r2SCAN run on VCo2Pt (space group P4/mmm) finished: volume per atom = 12.4 A^3/atom
r2SCAN run on Rh3Ru2FeTi2B2 (space group #55) finished: Rh 4d orbital occupancy per atom = 8.2, rhodium 4d band centre (filled states only, Fermi level at zero) = -3.59 eV, B 2p orbital occupancy per atom = 2.5, boron 2p band centre (filled states only, Fermi level at zero) = -4.72 eV
r2SCAN run on PdLi2TeO6 (space group #34) finished: Bader partial charge averaged over Li sites = 0.91 e, Bader partial charge averaged over Pd sites = 1.55 e, Bader partial charge averaged over Te sites = 3.37 e, Bader partial charge averaged over O sites = -1.12 e
HSE06 run on WMo2Te2Se4 (space group P3m1) finished: theoretical electronic band gap = 0.78 eV
r2SCAN run on SnPd2Ca (space group #194) finished: elastic tensor component C11 = 149 GPa, elastic tensor component C12 = 70.9 GPa, elastic tensor component C13 = 33.7 GPa, elastic tensor component C33 = 73.3 GPa, elastic tensor component C44 = 28.5 GPa
r²SCAN+U run on Pu2TlF8 (space group #12) finished: Pu 5f orbital occupancy per atom = 4.8, plutonium 5f band centre (filled states only, Fermi level at zero) = -2.26 eV, F 2p orbital occupancy per atom = 5.5, fluorine 2p band centre (filled states only, Fermi level at zero) = -5.21 eV
r2SCAN run on Mg2K2RbF7 (space group #139) finished: Rb 4p orbital occupancy per atom = 6.0, centroid of the occupied Rb 4p PDOS (E_VBM = 0) = -6.45 eV, K 3p orbital occupancy per atom = 6.0, centroid of the occupied K 3p PDOS (E_VBM = 0) = -9.47 eV, F 2p orbital occupancy per atom = 5.8, centroid of the occupied F 2p PDOS (E_VBM = 0) = -1.03 eV
r²SCAN+rVV10 shifted to the HSE06 gap run on NpTl3Sb3Se8 (space group #166) finished: static index of refraction (electronic only) = 3.81, high-frequency dielectric constant ε∞ = 14.6, RI at 589 nm = 4.87, long-wavelength refractive-index anisotropy = 0.001, birefringence value (Δn) at λ = 589 nm = 0.346, direct absorption onset at α = 1 μm⁻¹ = 1.06 eV
r2SCAN run on AuAg2Ba (space group #166) finished: Fermi-level density of states = 0.40 per eV per atom
r2SCAN run on SnZnRh2 (space group #123) finished: bare plasma frequency ωpl = 4.55 eV, RMS Fermi velocity = 6.25 ×10⁵ m/s, figure of merit ρ0λ = 16.6 ×10⁻¹⁶ Ω m², minimum plasma frequency = 3.99 eV, highest plasma frequency ωp in any direction = 5.51 eV, ρ × λ (best axis) = 11.1 ×10⁻¹⁶ Ω m²
r2SCAN run on Zn3RuCa (space group #63) finished: absorption cross section per unit volume of a small sphere in water from 400 to 700 nm = 15 μm²/μm³, absorption cross section per unit volume of a small sphere in water from 700 to 1350 nm = 5.4 μm²/μm³
r2SCAN run on AlAu (space group #62) finished: bare plasma frequency ωpl = 6.61 eV, RMS Fermi velocity = 11.4 ×10⁵ m/s, figure of merit ρ0λ = 13.4 ×10⁻¹⁶ Ω m², minimum plasma frequency = 5.35 eV, highest plasma frequency ωp in any direction = 7.98 eV, ρ × λ (best axis) = 9.92 ×10⁻¹⁶ Ω m²
r2SCAN run on La3Pt4Zn7 (space group C2/m) finished: La 5d orbital occupancy per atom = 2.5, lanthanum 5d band centre (filled states only, Fermi level at zero) = -2.80 eV, La 4f orbital occupancy per atom = 0.2, lanthanum 4f band centre (filled states only, Fermi level at zero) = -2.09 eV, Pt 5d orbital occupancy per atom = 9.2, platinum 5d band centre (filled states only, Fermi level at zero) = -3.35 eV
r2SCAN run on BaPd2Al5 (space group Immm) finished: elastic tensor component C44 = 42.0 GPa, elastic tensor component C55 = 45.2 GPa, elastic tensor component C66 = 64.4 GPa
r²SCAN+rVV10 run on IrHg2Br8 (space group #12) finished: Hg 5d orbital occupancy per atom = 10, centroid of the occupied Hg 5d PDOS (E_VBM = 0) = -5.78 eV, Ir 5d orbital occupancy per atom = 7.4, centroid of the occupied Ir 5d PDOS (E_VBM = 0) = -2.87 eV, Br 4p orbital occupancy per atom = 5.3, centroid of the occupied Br 4p PDOS (E_VBM = 0) = -2.13 eV
r2SCAN run on V2WCr3 (space group Cmmm) finished: bulk elastic modulus = 169 GPa
r2SCAN run on InPt4Ce (space group #216) finished: closest Pt–Pt contact distance = 2.68 Å, minimum Ce–Pt interatomic distance = 3.16 Å, minimum Pt–In interatomic distance = 3.16 Å
r2SCAN run on AlRu5Zr2Si2 (space group #127) finished: Re εr at 633 nm wavelength = 13, imaginary permittivity ε″ at 633 nm = 24
r2SCAN run on NaNbO2 (space group P63/mmc) finished: principal EFG component Vzz at the Na site = -1.35 ×10²¹ V/m², Na-site field-gradient asymmetry parameter = 0.00, magnitude of the Na quadrupole coupling constant = 3.39 MHz, maximum sodium nuclear quadrupole resonance (NQR) frequency = 1.69 MHz, principal EFG component Vzz at the Nb site = 3.63 ×10²¹ V/m², Nb-site field-gradient asymmetry parameter = 0.00
r²SCAN+rVV10 shifted to the HSE06 gap run on TcNbS4 (space group #6) finished: static index of refraction (electronic only) = 3.47, high-frequency dielectric constant ε∞ = 12.0, RI at 589 nm = 4.90, long-wavelength refractive-index anisotropy = 0.807, birefringence value (Δn) at λ = 589 nm = 2.746, direct absorption onset at α = 1 μm⁻¹ = 1.91 eV
r²SCAN+rVV10 run on Sn4AgTe5 (space group #139) finished: interband ε2 at 0.5 eV = 20, interband ε2 at 0.75 eV = 10, interband ε2 at 1 eV = 12, interband ε2 at 1.25 eV = 32, interband ε2 at 1.5 eV = 46, interband ε2 at 2 eV = 45
r2SCAN run on InPd3Sr4 (space group #25) finished: bulk elastic modulus = 37 GPa
r²SCAN+rVV10 run on PbRb2Sb2 (space group #12) finished: theoretical min. direct gap (incl. SOC) = 0.12 eV
r²SCAN+rVV10 shifted to the HSE06 gap run on AmCl4 (space group #2) finished: real part of the refractive index at 589 nm with the electric field 6° off the b axis = 1.80, refractive index at 589 nm for light polarized nearly perpendicular to the ab plane = 1.89, n (λ = 589 nm, E at 24° to a) = 2.20